DFT results

Task: estimate the ωB97X-D3(BJ) result for gaseous ZnMe2(PMe3)⁺ (doublet, cation of: dimethyl(trimethylphosphine)zinc).
Answer: distance from the Zn centre to the nearest ligand C atom 1.942 Å, longest Zn–C distance from the central atom to a ligand 2.374 Å, distance between Zn and P 2.344 Å, bond angle ∠(C–Zn–C) 100 °, smallest C–Zn–P bond angle 100 ° and ∠(C–Zn–P)_max 160 °

Task: estimate the ωB97M-V//ωB97X-D3(BJ) result for the gas-phase ion-pair formation e⁻ + HfCp2H → HfCpH⁺ + Cp⁻ + e⁻ (remark: not checked against measurements).
Answer: thermochemical threshold Eth(0 K) 9.31 eV

Q: What does r2SCAN+rVV10 give for the etch step *ZrF5 + HF(g) → *ZrF5-F + H (on 1 O) (HF splitting its H-F bond) on fluorinated monoclinic ZrO2(-111), with 18.0 F per nm² (1.33 nm² cell) (remark: a surface atom is also pulled from its site; the surface is metastable, as it has a lower form)?
A: The Δμ⊥ per cell (initial surface → adsorbed products, outward positive) is -0.15 e Å.

Task: estimate the RPBE on rescaled r2SCAN geometries result for the Brᵢ defect in Ir (iridium) (space group Fm3̄m) (under 1 bar of Br2, if no compound forms) (remark: not checked against measurements; the small cell strains the interstitial, raising its energy).
Answer: log10 of the equilibrium concentration of dissolved Br in atoms per host atom at 100 °C -150.9, log10 of the equilibrium concentration of dissolved Br in atoms per host atom at 400 °C -86.0 and log10 of the equilibrium concentration of dissolved Br in atoms per host atom at 800 °C -55.9

Q: What does ωB97M-V//ωB97X-D3(BJ) give for gaseous HfBr (name: hafnium monobromide) (remark: not checked against measurements; includes a large, rough spin-orbit shift; spin-contaminated)?
A: The ionization energy without geometry relaxation is 7.06 eV and the adiabatic ionization potential is 6.93 eV.

Task: estimate the a collision-limit estimate on PBE0-D3(BJ) result for the gas-phase reaction Ti(NiPr2)(OMe)3 → Ti(OMe)3 + NiPr2 (remark: not checked against measurements).
Answer: log10(k∞,max/s⁻¹) at 200 °C -9.1, log10(k∞,max/s⁻¹) at 300 °C -3.7 and log10(k∞,max/s⁻¹) at 400 °C 0.1

Q: What does rev-vdW-DF2 give for the decomposition of chemisorbed or physisorbed Ti(NH)I₄ to surface-bound Ti(NH)I₃ and I on N/Ti-terminated TiN(100) (remark: this method puts whole depositions too far uphill)?
A: The reaction energy relative to isolated adsorbed species, without coadsorbate interactions is -1.10 eV.

Q: What does HSE06 + transition-state theory with a kT/h prefactor give for a Ge dangling bond (backed by three Ge) near the interface of Al2O3 on Ge(001) (0.7 Å into the Ge from interface 1, the upper (001) face of Ge against Al2O3, total charge 0, reaction: Ge• + H2O → Ge-OH + H) (remark: one path at one site in one model; the released atom ends up bonded, not free; not checked against measurements)?
A: The decadic logarithm of the ZPVE-corrected rate constant of the reverse reaction in s⁻¹ at 125 °C is 4.3 and the decadic logarithm of the ZPVE-corrected rate constant of the reverse reaction in s⁻¹ at 400 °C is 8.0.

Q: What does DFT-PBEsol give for randomly placed Sc vacancies in ScSi (space group Cmcm) (6.2 per 100 lattice sites, or 12% of the Sc sites)?
A: The calculated density is 3.19 g cm⁻³ and the volume change relative to the perfect crystal with the same number of lattice sites (uncertainty at least 0.5 percentage points) is -0.7 %.

Q: What does TASK on r2SCAN+rVV10 geometries give for a shorted capacitor of tetragonal (P4mm) PbZr0.5Ti0.5O3 (001) between Al(001) electrodes (17 cation planes thick, ending in (Zr,Ti)O2, ordered alloy, fcc Al strained to fit the film, abrupt single-domain model) (remark: the same calculation in r2SCAN+rVV10 missed its lab check; carriers spilled into the film in r2SCAN+rVV10, so barriers and fields reflect a pinned band edge, not the interface; includes any change in the interface's bonding)?
A: The change in electron Schottky barrier height on polarization reversal (P away from minus toward the electrode) is -1.15 eV.

Task: estimate the HSE06 on r2SCAN+rVV10 geometries result for tetragonal (P42/nmc) ZrO2 with Ce on 12.5% of the cation sites, with the dopants filling adjacent cation planes in turn, normal to the polar phase's b axis (stress-free, Zr28Ce4O64 cell) (remark: not checked against measurements).
Answer: ΔE_HOMO relative to the polar Pca2_1 phase, aligned at the anions -0.17 eV and ΔE_CBM vs polar Pca21 phase (anion alignment) 0.06 eV

Q: What does transition-state theory on optB88-vdW//r2SCAN+rVV10 give for the reaction [C5H13O2Si]* + Hf(MeCp)2Me(OMe) → Me* + [C5H13O2Si]Hf(MeCp)2(OMe)* (Hf(MeCp)2Me(OMe) = methoxo(methyl)bis(methylcyclopentadienyl)hafnium) at a full inhibitor layer of trimethoxy(propyl)silane (bound by Si(nPr)(OMe)3 + H* → SiC5H13O2* + CH4O; 2.5 per nm²) on amorphous HfO₂ with 6.7 OH/nm² (1.19 nm² cell, gas at 10 Pa) (remark: not checked against measurements; from a constrained structure, not a true saddle; one patch of a glass that a learned potential made; with estimated vibrations)?
A: The activation energy of the reaction from the adsorbed state, from the local Arrhenius slope at 250 °C is 3.40 eV, the decadic logarithm of the rate coefficient in s⁻¹ for reaction out of the adsorbed state at 250 °C is -21.9 and the log10 of the reactive uptake coefficient at 250 °C is -31.2.

Task: estimate the DFT-r2SCAN result for an O atom (bonded to 2 In and 2 Zn; 3.43 Å from the defect) at interstitial H (charge -1; as a hydroxyl; nearest metals Ga at 2.6 Å, Ga at 2.7 Å, Zn at 2.8 Å, In at 2.9 Å and In at 3.0 Å) in low-density amorphous InGaZnO₄ (5.53 g/cm³) (remark: such values missed their lab check; a learned potential made the glass; metals trap two of the electrons, and in HSE06 such forms are almost never as stable as charge +1; includes a lasting rearrangement of the glass).
Answer: NQCC C_Q for ¹⁷O 1.90 MHz and η (EFG) 0.22

Task: estimate the DFT-r2SCAN result for the 90° basal-plane Shockley partial in SiC (silicon carbide) (space group P6₃mc) (4H polytype, Burgers vector 1/3⟨1-100⟩, line along ⟨11-20⟩, glide plane (0001), core structure: glide set, with the single-period reconstruction, dipole array with cores 19 Å apart) (remark: this method missed its lab check).
Answer: average excess core energy per unit length of the C and Si cores over the most stable r2SCAN structure 0.076 eV/Å

Task: estimate the RPBE//r2SCAN+rVV10 result for initially clean, siloxane-capped alpha-quartz SiO₂(0001) after adsorption of 1.4 × 10¹⁴ HF molecules/cm² (1.44 nm² cell) (remark: a rebuilt layer, which a real surface needn't reach).
Answer: shift of the vacuum level from the unmodified surface, relative to the potential deep in the slab -0.03 eV

Task: estimate the transition-state theory on r2SCAN+rVV10 result for the reaction O-H* + Hf(MeCp)2Me(OMe) → O-Hf(MeCp)2(OMe)* + CH4 (Hf(MeCp)2Me(OMe) = methoxo(methyl)bis(methylcyclopentadienyl)hafnium) on a-WO₃ with 4.1 OH/nm² (W native oxide model) (1.46 nm² cell, gas at 10 Pa) (remark: this method missed its lab check on sticking probabilities; an approximate top, which may be no true saddle; one patch of a glass that a learned potential made).
Answer: log10 of the pre-exponential factor for the reaction from the adsorbed state in s⁻¹ at 250 °C 15.4 and decadic logarithm of the rate coefficient in s⁻¹ for reaction out of the adsorbed state at 250 °C 10.5